- GaAl3As4 (space group P-3m1): PBEsol calculated band gap 0.00 eV; vs observed: Ga0.25Al0.75As (alloy, F-43m): band gap = 2.0 eV (300 K, indirect, Schottky barrier photoresponse)